KLaSiS4 (space group P21/m), -1.2% biaxial strain in the (001) plane; DFT (PBEsol); volume: 24.7 Å³ per atom
Au5PdSn6 (space group P-3m1); vdW-DF; density of states within about 0.4 eV of the Fermi level: 0.405 states/eV per atom
ordered Ba0.5Ca0.5TiO3 (space group P4/mmm), P4/mmm order with 67% unlike pairs; DFT (PBEsol); volume: 12.0 Å³ per atom
GeHfO4 (space group P-421m); DFT (r2SCAN); hole mass (harmonic mean over directions): 1.892 m_e
Ir2PtNiSi4 (space group Pm), +1.5% uniaxial strain along [001]; DFT (PBE); density of states within about 0.2 eV of the Fermi level: 0.259 states/eV per atom; energy relative to the unstrained cell: 1.904 meV/atom; uniaxial stress, positive in tension: 2.843 GPa
PbGe9 (space group R3m); SevenNet-0 (machine-learned potential); volume: 25.8 Å³ per atom
zinc-blende ZnSe (space group F-43m); GW (G₀W₀@PBEsol); calculated smallest direct gap: 2.045 eV [lab value: band gap = 2.7 eV (p-type)]
Co3Ni (space group P2/m); DFT (PBEsol); lattice constant a: 4.261 Å; lattice constant b: 2.449 Å; lattice constant c: 7.929 Å; density: 9.452 g/cm³; mean distance to the nearest neighbour: 2.422 Å; β of the conventional cell: 90.07 °
TaNbC2 (space group C2/m), C2/m order; DFT (PBEsol); energy of formation: -0.66 eV per atom
CeCuSiH (space group P-3m1); SevenNet-l3i5+D3(BJ) (machine-learned potential); elastic constant C44: 51.12 GPa; Poisson's ratio (Hill average): 0.322; longitudinal speed of sound in a polycrystal: 5.116 km/s; transverse speed of sound in a polycrystal: 2.623 km/s; elastic Debye temperature: 355.7 K
CuCo7 (space group P4/mmm), -1.5% biaxial strain in the (001) plane, other dimensions held; MACE-MPA-0 (machine-learned potential); energy relative to the unstrained cell: 6.890 meV/atom; mean in-plane stress, positive in tension: -7.065 GPa
PbCdI4 (space group P3m1), +3.6% biaxial strain in the (0001) plane; r2SCAN+rVV10 (remark: without LO-TO splitting); top optical phonon: 129 cm⁻¹
trichromium silicide (space group Pm-3n), at 8 GPa; DFT (PBE); density of states within about 0.2 eV of the Fermi level: 0.683 states/eV per atom
ordered Ta0.5Nb0.5N (space group P321); DFT (PBE); volume: 11.7 Å³ per atom
molybdenum(III) fluoride (space group R-3c); DFT (PBE); largest spin moment on one atom: 2.345 μB [lab value: ordered moment = 3 μB (rhombohedral VF3 type, for Mo, approximate, neutron diffraction)]
Ca5HfMn4O15 (space group R-3m); DFT (r2SCAN); largest spin moment on one atom: 2.730 μB